Calculated properties

clean copper (111) surface, reaction [C6H6N]* + NiCp2 → C5H5* + [C6H6N]Ni(C5H5) (NiCp2 = bis(cyclopentadienyl)nickel) at a full inhibitor layer of aniline (bound by aniline → C6H6N* + ½ H2; 5.4 per nm²), at a gas pressure of 10 Pa, in a 1.48 nm² simulation cell by transition-state theory on optB88-vdW//r2SCAN+rVV10 (remark: not checked against measurements; a surface atom is drawn up, over an unknown barrier; from a constrained structure, not a true saddle; the final products' energy is unknown; with estimated vibrations) -> log10(r_net / s⁻¹) per site at 150 °C, competing reactions neglected -25.8, log10(r_net / s⁻¹) per site at 250 °C, competing reactions neglected -20.8, log10(r_net / s⁻¹) per site at 350 °C, competing reactions neglected -17.4
a-HfO2 (6.7 OH/nm²), (cyclopentadienyl)indium adsorbed on a full inhibitor layer of (dimethylamino)trimethylsilane (bound by SiMe3(NMe2) + H* → SiC3H9* + C2H7N; 2.5 per nm²), less one molecule per cell,, at a gas pressure of 10 Pa, in a 1.19 nm² simulation cell by transition-state theory on r2SCAN+rVV10 (remark: not checked against measurements; one patch of a glass that a learned potential made; with estimated vibrations) -> base-10 logarithm of the equilibrium fractional coverage of the intact adsorbate at 250 °C, without reactions -5.8
a-SiO2 (4.1 OH/nm²), reaction O-H* + Hf(NMe2)4 → O-Hf(NMe2)3* + HNMe2 (Hf(NMe2)4 = tetrakis(dimethylamido)hafnium) at a full inhibitor layer of octylphosphonic acid (bound by OctPO3H2 + OH* → PC8H18O3* + H2O; 4.1 per nm²), less one molecule per cell,, 1.45 nm² surface unit cell by optB88-vdW//r2SCAN+rVV10 (remark: not checked against measurements; one patch of a glass that a learned potential made; the reference layer relaxed to a lower form; the slab has a lower form) -> ΔE_rxn (separated reactants → adsorbed products) -0.89 eV
bare W(110), HfCl4 adsorbed on a full inhibitor layer of (dimethylamino)dimethyl(3,3,3-trifluoropropyl)silane (bound by SiMe2(C2H4CF3)(NMe2) → SiC6H13NF3* + CH3*; 1.3 per nm²), 1.48 nm² cell, gas at 10 Pa by transition-state theory on rev-vdW-DF2//r2SCAN+rVV10 (remark: not checked against measurements; the inhibitors move aside, over an unknown barrier; with estimated vibrations) -> base-10 logarithm of the equilibrium fractional coverage of the intact adsorbate at 250 °C, without reactions -0.2
clean ruthenium (0001) surface, tricarbonyl(trimethylenemethane)ruthenium adsorbed on a full inhibitor layer of (tert-butyl)(dimethylamino)dimethylsilane (bound by SiMe2(tBu)(NMe2) → SiC8H20N* + ½ H2; 1.9 per nm²), at a gas pressure of 10 Pa, in a 1.57 nm² simulation cell by transition-state theory on optB88-vdW//r2SCAN+rVV10 (remark: not checked against measurements; it binds more strongly between the inhibitors; with estimated vibrations) -> base-10 logarithm of the equilibrium fractional coverage of the intact adsorbate at 250 °C, without reactions -6.9
a-MoO3 surface (4.1 OH nm⁻²) representing the native oxide of molybdenum, (2,4-dimethylpentadienyl)(ethylcyclopentadienyl)ruthenium adsorbed, 1.46 nm² surface unit cell by rev-vdW-DF2//r2SCAN+rVV10 (remark: not checked against measurements; an electron probably moves on adsorption; its electronic state is in doubt; one patch of a glass that a learned potential made; the adsorbed molecule is an ion) -> E_ads of the molecule (negative = bound) -1.33 eV
β-Si3N4(0001) surface terminated with 6.0 Si-H and 6.0 NH groups per nm², reaction N-H* + Ru(EtCp)2 → N-Ru(EtCp)* + EtCpH (Ru(EtCp)2 = bis(ethylcyclopentadienyl)ruthenium), 1.50 nm² surface unit cell by r2SCAN+rVV10 (remark: not checked against measurements; the gaseous product is hardly bound there) -> ΔE_rxn (separated reactants → adsorbed products) 1.96 eV
clean TiN (100) facet, bis(ethylcyclopentadienyl)ruthenium adsorbed on a full inhibitor layer of butanoic acid (bound by nPrCOOH → C4H7O2* + ½ H2; 5.6 per nm²), 1.78 nm² surface unit cell by transition-state theory on optB88-vdW//r2SCAN+rVV10 (remark: not checked against measurements; with estimated vibrations) -> log10 of the rate constant for non-dissociative desorption in s⁻¹ at 150 °C 10.1, log10 of the rate constant for non-dissociative desorption in s⁻¹ at 250 °C 11.6, log10 of the rate constant for non-dissociative desorption in s⁻¹ at 350 °C 12.7
clean molybdenum (110) surface, reaction [C6H6N]* + Si(OH)(OtBu)3 → OH* + [C6H6N]Si(OtBu)3* (Si(OH)(OtBu)3 = tris(tert-butoxy)(hydroxy)silane) at a full inhibitor layer of aniline (bound by aniline → C6H6N* + ½ H2; 2.6 per nm²), less one molecule per cell,, at a gas pressure of 10 Pa, in a 1.54 nm² simulation cell by transition-state theory on optB88-vdW//r2SCAN+rVV10 (remark: not checked against measurements; with estimated vibrations) -> E_a(from adsorbed state, 250 °C) in the Arrhenius rate law 1.30 eV, log k (base 10, k in s⁻¹) for the surface reaction from the adsorbed state at 250 °C -0.3, log10 of the reverse rate constant in s⁻¹ at 250 °C 1.0, log10(r_fwd / s⁻¹) per site at 250 °C, reverse reaction neglected -1.7
(2×1)-reconstructed Si(100) with each dimer capped by one NH2 and one H (NH2 groups all on the same side of the row), reaction Si-H* + RuO4 → Si-(RuO4·H)*, 1.18 nm² surface unit cell by rev-vdW-DF2//r2SCAN+rVV10 (remark: not checked against measurements) -> annealed-surface reaction energy, separated reactants to adsorbed products -3.88 eV
distorted bare cubic TaN(100) surface, trichloro(cyclopentadienyl)hafnium adsorbed, 1.54 nm² surface unit cell by r2SCAN+rVV10 (remark: its electronic state is in doubt; the ideal slab's distortion is peculiar to this cell) -> change in the cell's dipole moment on adsorption (positive if its positive end points outward) -0.32 e Å, Φ(with adsorbate) − Φ(without adsorbate) 0.22 eV, ΔZPE for adsorption 0.04 eV, ΔS_ads^harm at 250 °C, 1 bar -220 J/(mol K)